## Au3F8 (P21/c)
r2SCAN+rVV10 results
electron mass within layers: 5.2 m_e
electron density of states mass: 6.3 m_e
effective density of conduction states at 300 K: 4e+20 per cm³
distance to the next conduction band of its spin: 0.00 eV
distance to the conduction bottom of the other spin: 0.68 eV
hole mass: 21 m_e

## C2H5LiO2 (Pbca)
r2SCAN+rVV10 results
electron mass within layers: 1.9 m_e
electron density of states mass: 4.3 m_e
effective density of conduction states at 300 K: 2.2e+20 per cm³
distance to the next conduction band: 0.00 eV
hole mass: 9.7 m_e
hole mass within layers: 7.0 m_e

## CuSO4 (P21/m)
r2SCAN+rVV10 results
electron mass within layers: 15 m_e
electron density of states mass: 25 m_e
effective density of conduction states at 300 K: 3.2e+21 per cm³
distance to the next conduction band of its spin: 0.00 eV
hole mass: 7.6 m_e
hole mass within layers: 5.7 m_e

## AlCl3 (C2/m)
r2SCAN+rVV10 results
electron mass within layers: 1.1 m_e
electron density of states mass: 1.7 m_e
effective density of conduction states at 300 K: 5.4e+19 per cm³
distance to the next conduction band: 0.60 eV
hole mass: 1.9 m_e
hole mass within layers: 2.2 m_e

## orthorhombic Tl$_{2}$AgBr$_{2}$Cl (Cmc2$_{1}$)
r2SCAN+rVV10 results
electron mass within layers: 0.46 m_e
electron density of states mass: 1.5 m_e
effective density of conduction states at 300 K: 4.7e+19 per cm³
distance to the next conduction band: 0.00 eV
hole mass: 1.8 m_e
hole mass within layers: 1.6 m_e

## monoclinic C$_{2}$H$_{6}$Ag$_{2}$N$_{12}$ (C2/c)
r2SCAN+rVV10 results
electron mass within layers: 9.6 m_e
electron density of states mass: 13 m_e
effective density of conduction states at 300 K: 1.1e+21 per cm³
distance to the next conduction band: 0.00 eV
hole mass: 1.9 m_e
hole mass within layers: 1.9 m_e

## monoclinic PbLaO$_{2}$(NO$_{3}$) (Cm)
r2SCAN+rVV10 results
electron mass within layers: 3.2 m_e
electron density of states mass: 5.4 m_e
effective density of conduction states at 300 K: 3.2e+20 per cm³
distance to the next conduction band: 1.34 eV
hole mass: 2.4 m_e
hole mass within layers: 1.7 m_e

## C8H20Cl4CuN2O4 (P21/c)
r2SCAN+rVV10 results
electron mass within layers: 2.8 m_e
electron density of states mass: 7.9 m_e
effective density of conduction states at 300 K: 5.6e+20 per cm³
distance to the next conduction band of its spin: 0.00 eV
distance to the conduction bottom of the other spin: 2.51 eV
hole mass: 2.7 m_e

## monoclinic TaOAt$_{2}$ (C2/m)
r2SCAN+rVV10 results
electron mass within layers: 0.68 m_e
electron density of states mass: 1.1 m_e
effective density of conduction states at 300 K: 3e+19 per cm³
distance to the next conduction band: 0.42 eV
hole mass: 0.50 m_e
hole mass within layers: 0.35 m_e

## CH3KO4S (P21/c)
r2SCAN+rVV10 results
electron mass within layers: 0.96 m_e
electron density of states mass: 1.5 m_e
effective density of conduction states at 300 K: 4.5e+19 per cm³
distance to the next conduction band: 0.50 eV
hole mass: 9.1 m_e
hole mass within layers: 6.8 m_e

## PrTeI (Pmmn)
r2SCAN+rVV10 results
electron mass within layers: 0.35 m_e
electron density of states mass: 0.53 m_e
effective density of conduction states at 300 K: 9.6e+18 per cm³
distance to the next conduction band: 0.06 eV
hole mass: 0.24 m_e
hole mass within layers: 0.16 m_e

## orthorhombic WMoTe$_{4}$ (Cmm2)
r2SCAN+rVV10 results
electron mass within layers: 0.78 m_e
electron density of states mass: 1.8 m_e
effective density of conduction states at 300 K: 6.3e+19 per cm³
distance to the next conduction band: 0.04 eV
hole mass: 1.1 m_e
hole mass within layers: 0.90 m_e